monoclinic Tl2Y2S3O (space group Pm), fixed K2Y2S3O cell | PBEsol | hole eff. mass (directional harmonic avg.): 0.420 m_e
monoclinic InGaAlN3 (space group Cm), under biaxial strain of +2.4% in the (010) plane | revPBE | hole eff. mass (directional harmonic avg.): 0.414 m_e
rhombohedral Sn2S3O12 (space group R-3), under biaxial strain of -3% in the (0001) plane | rev-vdW-DF2 (remark: doubtful) | hole eff. mass (directional harmonic avg.): 7.944 m_e
trigonal Hf2ZrS6 (space group P-3m1) | PBE+D3(BJ) | hole eff. mass (directional harmonic avg.): 0.655 m_e
Cd2ZnSeTe2 (space group Imm2) | GLLB-SC | hole eff. mass (directional harmonic avg.): 0.200 m_e
ScGaAl2N4 (space group Pm) | PBE (remark: doubtful) | hole eff. mass (directional harmonic avg.): 1.562 m_e
Na5LiS6 (space group Amm2) | r²SCAN | hole eff. mass (directional harmonic avg.): 0.951 m_e
CaZn2P2 (space group P-3m1), +0.75% biaxial strain in the (11-20) plane | PBE+D3 | hole eff. mass (directional harmonic avg.): 0.227 m_e | ΔE vs. the undeformed cell: 0.983 meV/atom | mean in-plane stress (negative in compression): 1.155 GPa
ilmenite CdSnO3 (space group R-3) | PBEsol (remark: doubtful) | hole eff. mass (directional harmonic avg.): 2.535 m_e
rhombohedral RbBiS2 (space group R-3m) | SCAN (remark: doubtful) | hole eff. mass (directional harmonic avg.): 0.897 m_e
orthorhombic Cs2Au2Br5I (space group Fmm2) | PBEsol | hole eff. mass (directional harmonic avg.): 0.200 m_e
orthorhombic Hf2ZrSnO8 (space group Pmm2) | PBEsol+U | hole eff. mass (directional harmonic avg.): 1.439 m_e
orthorhombic CsGeClI2 (space group Pmm2) | optB88-vdW | hole eff. mass (directional harmonic avg.): 0.107 m_e
orthorhombic ScPb2TaO6 (space group Amm2), under biaxial strain of +3% in the (100) plane | PBE | hole eff. mass (directional harmonic avg.): 0.661 m_e | ΔE vs. the undeformed cell: 9.394 meV/atom | mean in-plane stress (negative in compression): 3.363 GPa
LiBiBr4, sheet, +0.5% in-plane biaxial strain | LDA (remark: doubtful) | hole eff. mass (directional harmonic avg.): 1.255 m_e
orthorhombic HfWO5 (space group Pmn21) | TPSS (remark: doubtful) | hole eff. mass (directional harmonic avg.): 4.506 m_e
orthorhombic Hf2ZrGeO8 (space group Amm2) | r2SCAN+rVV10 (remark: doubtful) | hole eff. mass (directional harmonic avg.): 1.705 m_e
orthorhombic CsLuTi2O6 (space group Amm2), pressurized to 4.5 GPa | r²SCAN | hole eff. mass (directional harmonic avg.): 1.421 m_e
trigonal MgCdZnSe3 (space group P3m1) | PBEsol | hole eff. mass (directional harmonic avg.): 0.280 m_e | modulus of rigidity (Hill average): 17.89 GPa | Young's modulus (Voigt–Reuss–Hill average): 48.30 GPa | C11: 81.94 GPa | C12: 40.74 GPa
Hf3S4Se2, sheet, +1.5% in-plane biaxial strain | r²SCAN | hole eff. mass (directional harmonic avg.): 0.247 m_e | ΔE vs. the undeformed cell: 5.060 meV/atom | mean in-plane 2D stress (positive = tensile): 1.418 N/m
tetragonal KO4Cl (space group I41/a) | PBE (remark: doubtful) | hole eff. mass (directional harmonic avg.): 5.091 m_e
rhombohedral GeBi2Te4 (space group R-3m), under biaxial strain of -1% in the (0001) plane | LDA | hole eff. mass (directional harmonic avg.): 0.052 m_e | ΔE vs. the undeformed cell: 1.526 meV/atom | mean in-plane stress (negative in compression): -0.804 GPa
rhombohedral Pb3CdSSe3 (space group R3m), under biaxial strain of +1% in the (0001) plane | PBEsol | hole eff. mass (directional harmonic avg.): 0.195 m_e | ΔE vs. the undeformed cell: 1.219 meV/atom | mean in-plane stress (negative in compression): 0.786 GPa
tetragonal HfZrSn2O8 (space group I-4) | r²SCAN (remark: doubtful) | hole eff. mass (directional harmonic avg.): 2.109 m_e